DFT results

compound  symmetry  system  functional  remark  result
amorphous SiO2 with 4.1 OH per nm²  -  reaction [C2H3O2]* + HfCp2Cl2 → Cl* + [C2H3O2]Hf(C5H5)2Cl (HfCp2Cl2 = dichlorobis(cyclopentadienyl)hafnium) at a full inhibitor layer of acetic acid (bound by AcOH + OH* → C2H3O2* + H2O; 3.4 per nm²), 1.45 nm² cell, gas at 10 Pa  transition-state theory on HSE06-D3(BJ)//r2SCAN+rVV10  not checked against measurements; a spectator ligand has slipped on or left its metal; from a constrained structure, not a true saddle; one patch of a glass that a learned potential made; the slab has a lower form; with estimated vibrations  Arrhenius activation energy at 250 °C, relative to the adsorbed state 2.31 eV; log10[k(250 °C)/s⁻¹] for the adsorbed precursor state reacting -11.6; log10(k_−1/s⁻¹) for the reverse step at 250 °C 1.1; log10 of the reactive sticking coefficient at 250 °C -20.6
adsorbate-free (111) surface of CoSi₂ with Si/Co/Si as its top three atomic layers  -  O atom (bonded to 2 Si of the surface) of reacted N2O (split into N2 (on Co) and O (on Si)), adsorbed at an areal density of 0.91/nm²  PBEsol ΔSCF on r2SCAN+rVV10 geometries  not checked against measurements; other products may be lower  ΔEB(O 1s) relative to N-bonded O in N₂O gas with the surface's pre-adsorption work function added -6.10 eV
interstitial O near the interface of amorphous SiO2 on amorphous InGaZnO4  -  1.7 Å into the amorphous InGaZnO4 from interface 2, bonded to 1 O at charge +2, bonded to 1 Ga + 1 In + 1 Zn at charge -2  TASK  one site in one model; not converged with the cell's size; the same calculation in HSE06 missed its lab check  U_eff (q = +1) 0.48 eV; U_eff (q = 0) 1.06 eV; U_eff (q = -1) -0.53 eV
gas-phase dissociation GaMe(OSiMe3) → GaMe + OSiMe3  -  -  r2SCAN-D4//ωB97X-D3(BJ)  not checked against measurements  bond strength (BDE, 0 K) 3.15 eV
Be + Co system (two neutral atoms in free space)  -  lowest state found, E(AB) − E(A) − E(B)  scalar-relativistic PBE0  not checked against measurements  interatomic potential at 0.8 Å 42.78 eV; interatomic potential at 0.9 Å 25.34 eV; interatomic potential at 1 Å 15.74 eV; interatomic potential at 1.1 Å 9.374 eV; interatomic potential at 1.2 Å 5.504 eV; interatomic potential at 1.3 Å 3.086 eV
reduced-density amorphous InGaZnO₄ (ρ = 4.75 g cm⁻³)  -  O atom (neighbours Zn at 1.86 Å (which has 3 O), Zn at 1.90 Å (4 O), In at 2.16 Å (6 O); 2.95 Å from the defect) at an O vacancy holding one H (charge -1; as H on metal; the missing O was bonded to 1 In and 2 Ga; nearest metals Ga at 1.6 Å, Ga at 1.8 Å, In at 2.3 Å, Zn at 3.2 Å and Zn at 3.2 Å)  HSE06 ΔSCF on r2SCAN geometries  not checked against measurements; a learned potential made the glass; metals trap two of the electrons, and in HSE06 such forms are almost never as stable as charge +1; without the cell's charged background, about 0.2 eV higher per unit of positive charge  O 1s chemical shift in binding energy, referenced to the average of all O sites in the defect-free film -0.64 eV
Al₂IrLi  Fm3̄m  -  RPBE  not checked against measurements  Sharvin conductance per unit area through the (001) plane 0.872 ×10¹⁵ S/m²; Sharvin conductance per unit area through the (110) plane 0.860 ×10¹⁵ S/m²; Sharvin conductance per unit area through the (111) plane 0.849 ×10¹⁵ S/m²; ⟨G/A⟩ in the ballistic limit, averaged over all plane normals 0.864 ×10¹⁵ S/m²
a free-standing (01-12) film of 8 cation layers cut from α (corundum, R-3c) Al2O3  -  indexed on a 4.8 × 4.8 × 13.0 Å cell, with 1 NH3 taken up on each face per 24 Å² cell  r2SCAN+rVV10  not checked against measurements  distance between cation planes 1 and 2, counting inward from the surface (average of top and bottom faces) 1.322 angstrom; distance between cation planes 2 and 3, counting inward from the surface (average of top and bottom faces) 2.100 angstrom; distance between cation planes 3 and 4, counting inward from the surface (average of top and bottom faces) 1.405 angstrom; distance between cation planes 4 and 5, counting inward from the surface (average of top and bottom faces) 2.060 angstrom
the gas-phase dissociative ionization e⁻ + AsH2(OSiMe3) → AsH(OSiMe3)⁺ + H + 2 e⁻  -  -  B2GP-PLYP-D3(BJ)//ωB97X-D3(BJ)  not checked against measurements  thermochemical threshold Eth(0 K) 10.43 eV
wurtzite gallium(III) nitride  -  B on the Ga site paired with B on the Ga site, charge +1, spin 1/2, about C1 symmetry, nucleus: Ga with 4 N at 1.93 to 2.00 Å, 2.0 Å from the atom with the most spin  PBEsol on HSE06 geometries  -  ⁶⁹Ga quadrupolar coupling constant CQ 16.7 MHz; spin density integrated over the atom's Voronoi cell -0.003 electrons
electron-impact ion-pair formation from gas-phase HCOOH giving rearranged O₂CH⁺ and H⁻  -  parent molecule: formic acid  CCSD(T)//ωB97X-D3(BJ)  not checked against measurements  thermochemical threshold Eth(0 K) 11.53 eV
the bcc Mo(110) / about 20 Å of melt-quenched TaN / bcc Mo(110) junction  -  mean of 3 small samples, listed from the bottom up, close-packed rows parallel  r2SCAN + Landauer transport  this method missed its lab check on sharp joins of pure metals; a learned potential made the glass  specific resistance 8.01 fΩ m²